crystal  symmetry  method  mean atomic volume [Å³/atom]
Au2SiTeS2  Fmmm  r2SCAN+rVV10  31.2
AgO2  P4_2/mnm  DFT (r2SCAN)  11.6